crystal, space group, functional, result
O4VW, No. 18, DFT (r2SCAN), ρ 7.79 g cm⁻³; cohesion energy 6.38 eV atom⁻¹; DOS at the Fermi level 0.11 per eV per atom
mercury(I) oxide, No. 13, r2SCAN+rVV10, ρ 12.50 g cm⁻³; E_compound − E_competing phases 21 meV atom⁻¹; cohesion energy 1.72 eV atom⁻¹; DOS at the Fermi level 0.02 per eV per atom